We ran r2SCAN+rVV10 on SrMg2As2 [P-3m1] (at 600 K) and found that its κ_lat (a axis) is 4.1 W/m-K, its LTC along the b-axis is 4.1 W/m-K and its lattice part of the thermal conductivity along c is 3.8 W/m-K. We ran r2SCAN on CaCuO2 [P4/mmm] (at 300 K) and found that its κ_lat (a axis) is 12 W/m-K, its LTC along the b-axis is 12 W/m-K and its lattice part of the thermal conductivity along c is 7.7 W/m-K. We ran r2SCAN on Cd2Si2As3P [C2] (at 600 K) and found that its phononic part of the thermal conductivity is 3.7 W/m-K, its κ_L (isotopically pure) is 3.7 W/m-K, its lattice thermal conductivity including grain-boundary scattering (100 nm grains) is 1.7 W/m-K, its lattice contribution to the thermal diffusivity is 2.2 mm²/s, its volumetric heat capacity at constant volume is 1.73 MJ/(m³ K) and its heat-capacity-weighted anharmonic linewidth (% of frequency) is 2.3. We ran r2SCAN+rVV10 on GaAlSe3 [Cc] (at 600 K) and found that its phononic part of the thermal conductivity is 2.9 W/m-K, its κ_L (isotopically pure) is 2.9 W/m-K, its lattice thermal conductivity including grain-boundary scattering (100 nm grains) is 1.9 W/m-K, its lattice contribution to the thermal diffusivity is 1.8 mm²/s, its volumetric heat capacity at constant volume is 1.64 MJ/(m³ K) and its heat-capacity-weighted anharmonic linewidth (% of frequency) is 2.2.